Computed values

SevenNet-0 (machine-learned potential) gives K₃NbO₈ (space group I4̄2m) a ΔHf of -1.41 eV per atom.
WC predicts that TiSiC₂ (space group P3m1) (remark: doubtful: it includes the strain energy of another functional's geometry) has a ΔHf of -0.11 eV per atom.
DFT (LDA) predicts that PbZnSe₂ (space group P3m1) (remark: doubtful: it includes the strain energy of another functional's geometry) has a ΔHf of -0.40 eV per atom.
MACE-MPA-0 (machine-learned potential) gives ordered HgSe₀.₅Te₀.₅ (space group Amm2) a ΔHf of -0.06 eV per atom.
DFT (PBE) gives La₃V₄Ir₄ (space group I4̄3m) a ΔHf of -0.37 eV per atom.
Measurements on MgO (Fm-3m) find a formation enthalpy of -603 kJ/mol (from combustion enthalpy of the element). SevenNet-0 (machine-learned potential) predicts that MgO has a ΔHf of -2.73 eV per atom.
Measurements on GeSe (Pnma) find a formation enthalpy of -50.3 kJ/mol (298.15 K, fluorine combustion calorimetry). PET-OMAD-S (machine-learned potential) gives rock-salt GeSe (remark: doubtful: it includes the strain energy of another functional's geometry) a ΔHf of -0.23 eV per atom.
PET-OMat-S (machine-learned potential) predicts that W₃Cr₃Ga₂ (space group Pmm2) has a ΔHf of 0.12 eV per atom.